Formula  Symmetry  System  Functional  Result  observed
ordered Ba0.5Ca0.5Ga2O4  Imm2  -  DFT (r2SCAN)  frequency of the strongest Raman-active phonon 520 cm⁻¹; % of total integrated Raman intensity in the dominant peak 43; differential Raman cross section per unit volume of the strongest line 86 ×10⁻⁹ per cm per sr; Raman scattering efficiency dS/dΩ summed over all modes 200 ×10⁻⁹ per cm per sr; directionally averaged high-frequency permittivity 3.32  -
Ba3YRhO6  R-3c  at 600 K  DFT (r2SCAN)  third-order anharmonic force in classically sampled thermal configurations as a percent of the harmonic force 22; 4ph percentage of the scattering rate of heat-carrying modes 8; coherence contribution to lattice thermal conductivity in percent 15  -
B2 YMg  Pm-3m  -  DFT (r2SCAN)  pressure coefficient of the highest-frequency mode 6.8 cm-1/GPa; γi of the highest-frequency mode 1.30; lowest mode gamma of vibrations at 50 cm-1 or higher 1.3; K 44 GPa  bulk modulus 42 GPa (Voigt average from measured stiffnesses)
MoF3  R-3c  -  hybrid DFT (HSE06)  clamped-ion dielectric permittivity ε(∞) 2.66; optical index n 1.63; birefringence δ 0.044; reflectivity below the band gap 0.058; αel 4.83 Å³ per formula unit  -
MgHfN2  I4_1/amd  -  r2SCAN with spin–orbit coupling  ni(600 K) 5.7e+14 cm^-3; ni(900 K) 4.5e+16 cm^-3  -
K5AuAs2  P6_3/mmc  -  HSE06 with spin–orbit coupling  relaxation-time-normalized electrical conductivity of the undoped crystal at 600 K 0.00065 ×10¹⁸ per Ω m s; relaxation-time-normalized electrical conductivity of the undoped crystal at 900 K 0.029 ×10¹⁸ per Ω m s  -
In2S3  R-3  -  DFT (r2SCAN)  √⟨u²⟩ per Cartesian component for In at 0 K 0.041 Å; √⟨u²⟩ per Cartesian component for S at 0 K 0.052 Å  -
SrBi2Ta2O9  Cmc21  -  DFT (r2SCAN)  Kurtz–Perry effective second-harmonic generation coefficient dKP 1.80 pm/V; maximum second-order NLO coefficient d for co-polarized fundamental and SH waves 3.44 pm/V; Miller's delta 0.041 pm/V  -